* α-cristobalite SiO2(101) with 2.4 OSiMe3 and 2.4 OH per nm², recoil ejection of H from the surface, primary knock-on atom H in the topmost position, 1 H–C bond to the slab, directed along the normal toward vacuum, 1.63 nm² cell, 0 K: PBEsol on r²SCAN geometries (remark: not checked against measurements) energy required to fully detach neutral H without re-optimisation of any atomic positions 5.06 eV
* O_i point defect near the interface of a-Al2O3 on a-InGa3Zn2O8, 1.6 Å from interface 2 in a-InGa3Zn2O8, bonded to 1 O for q = +2 and to 2 Ga + 1 Zn for q = -2: TASK (remark: one site in one model; a metastable level in HSE06; includes a wider rearrangement of the stack; the same calculation in HSE06 missed its lab check) (0/-1) charge transition level above the VBM of amorphous InGa3Zn2O8 1.09 eV
* freestanding HfO2 membrane with (100) faces and 8 cation layers, derived from the tetragonal P42/nmc polymorph, orientation given for a 3.6 × 3.6 × 5.2 Å bulk cell, top and bottom each with 2 × (O exchanged for 2 F) per 37 Å²: PBEsol on r²SCAN+rVV10 geometries (remark: not checked against measurements) E_rel of the parent crystal (reference: bulk monoclinic P21/c) 134.8 meV per cation
* the gas-phase reaction AlBr2I → AlBrI + Br: a collision-limit estimate on r²SCAN-D4//PBE0-D3(BJ) with Lindemann falloff (remark: not checked against measurements) log10 of the upper limit to the rate constant in s⁻¹ at 300 °C in 100 Pa of N2 -22.1
* interstitial O in amorphous In-Ga-Zn-O with an In:Ga:Zn atomic ratio of 2:1:3, at a site where it rests at charge 0 as a peroxide ion, with O bonded to In at 2.15 Å, In at 2.27 Å, and O bonded to Zn at 1.93 Å, Zn at 2.07 Å: HSE06 hybrid DFT (remark: a learned potential made the glass; not checked against measurements, and a related check on crystals missed; a single hole may be bound too weakly; one site in one model) effective correlation energy U -0.83 eV
* Hf0.5Zr0.5O2, tetragonal, S.G. P42/nmc, 6.25% of cation sites occupied by Ce, σ = 0, single SQS configuration, Hf15Zr15Ce2O64: HSE06 on r²SCAN+rVV10 geometries (remark: the same calculation in r2SCAN+rVV10 missed its lab check) ΔE vs. Pca2_1 43.5 meV per formula unit
* β-Si3N4, Ge_N defect, charge 0, spin 1/2, on the N site with 3 Si at a mean 1.73 Å, about C3h symmetry, nucleus: Si with 4 N at 1.71 to 1.74 Å, 3.98 Å from the atom with the most spin, mean of 6 alike: HSE06 hybrid DFT (remark: this charge is never the stable one; the isotropic part lacks core polarization) weakest principal silicon-29 hyperfine coupling -2.04 MHz, ²⁹Si A-tensor principal component of second-largest magnitude -2.29 MHz, silicon-29 hyperfine interaction along the principal axis of strongest coupling -2.79 MHz
* one magnesium atom on an unsupported 1T-phase TiS2 monolayer with one sulfur vacancy on the upper side, landing site when arriving from above, periodic 47-atom sheet: r²SCAN+rVV10 work function of the face carrying the atom 5.15 eV